With rev-vdW-DF2, we obtain for the band of the bend of OH bonded to two Hf (the highest in wavenumber of 5 such; one mode per cell) at the reacting site after the step O-H* + TiCl4 → O-TiCl3* + HCl on hydroxylated monoclinic HfO2(-111), with 2.3 terminal OH and 2.3 bridging OH per nm² (1.3 nm² cell) (remark: such values missed their lab check in r2SCAN+rVV10; the product may have lower forms) a band position (harmonic approximation) of 1078 cm⁻¹. With transition-state theory on PBE0-D3(BJ) on r²SCAN+rVV10 geometries, we obtain for one N2 molecule in non-crystalline CaMgSi2O6 (remark: not checked against measurements; a learned potential made the glass; uncertain by an order of magnitude or more; a real film may be far more permeable; in some cells a lower path may be missing) a log10 permeability in mol/(m s Pa) at 25 °C (dilute-gas limit, median of 5 cells) of -50.4, a log10 permeability in mol/(m s Pa) at 200 °C (dilute-gas limit, median of 5 cells) of -37.5, a log10 permeability in mol/(m s Pa) at 400 °C (dilute-gas limit, median of 5 cells) of -30.8 and a log10 permeability in mol/(m s Pa) at 900 °C (dilute-gas limit, median of 5 cells) of -24.0. With rev-vdW-DF2, we obtain for the band of the Si-O stretch of OH bonded to Si (mixed with the motion of the slab's own bonds; 2 modes per cell) at the reacting site after the step O-H* + SiH2I2 → O-SiH2I* + HI on α-cristobalite SiO2(101) slab bearing 4.9 single silanols (≡Si-OH) per square nanometer of surface (1.6 nm² cell) (remark: not checked against measurements; the product may have lower forms) an IR intensity per cell from the dynamic dipole normal to the surface of 50 km/mol. Calculations on the etch reaction InF3(s) + 3 CH3SH(g) → In(SCH3)3(g) + 3 HF(g) of InF3 in its bulk form [R-3c] with rev-vdW-DF2//r²SCAN+rVV10 (remark: only r2SCAN+rVV10 has a lab check's verdict) yield an overall reaction energy, normalised to the number of atoms removed of 1.90 eV.